Calculated properties

## CdZn3STe3 (space group Pm, No. 6), point defect S_Te⁰ (site 1 of 3), supercell size: 32 atoms, reference: pure elements
r2SCAN results
defect formation energy: -0.5 eV

## LaAg3Zn2 (space group P6/mmm), neutral Zn vacancy, 36-atom cell, from the pure elements
r2SCAN results
defect formation energy: 1.0 eV

## RuPt12Pd3 (space group P4/mmm, No. 123), point defect C_i⁰, supercell size: 32 atoms, reference: pure elements
MACE-MPA-0 (machine-learned potential) results
defect formation energy: 1.4 eV

## TlGeVCl6 (space group P312), neutral H interstitial, 27-atom cell, from the pure elements
r²SCAN+rVV10 results
remark: doubtful: it includes the strain energy of another functional's geometry
defect formation energy: 0.5 eV

## In4P3Sb (space group P1), neutral Sb-on-P antisite (site 1 of 3), 32-atom cell, from the pure elements
LDA results
remark: doubtful: it includes the strain energy of another functional's geometry
defect formation energy: 0.1 eV

## HfTa5W6 (space group C2/m), neutral N interstitial, 24-atom cell, from the pure elements
HSE06 results
remark: doubtful: it includes the strain energy of another functional's geometry
defect formation energy: -2.4 eV

## La2Ir4RhGe3 (space group P-4m2, No. 115), point defect Ir_Ge⁰ (4-fold site), supercell size: 30 atoms, reference: pure elements
PET-OMAD-S (machine-learned potential) results
defect formation energy: 1.7 eV

## Mg3Y3Cu2Ga (space group P31m, No. 157), point defect Ga_Y⁰, supercell size: 27 atoms, reference: pure elements
PBEsol results
defect formation energy: 1.0 eV

## CaTi2Ir2 (space group I4/mmm, No. 139), point defect Va_Ca⁰, supercell size: 25 atoms, reference: pure elements
PET-MAD-S 1.6 (machine-learned potential) results
defect formation energy: 3.7 eV

## MnCo3Ga2 (space group P-3m1, No. 164), point defect Ga_Mn⁰, supercell size: 36 atoms, reference: pure elements
r2SCAN results
remark: doubtful
defect formation energy: 0.1 eV

## SrPtNiGa2 (space group P4/nmm, No. 129), point defect Ni_Ga⁰ (4-fold site), supercell size: 30 atoms, reference: pure elements
optB88-vdW results
remark: doubtful: it includes the strain energy of another functional's geometry
defect formation energy: 1.0 eV

## As8Te3 (space group C2/m), neutral As vacancy (site 3 of 4), 33-atom cell, Te-rich
LDA results
remark: doubtful: it includes the strain energy of another functional's geometry
defect formation energy: 0.5 eV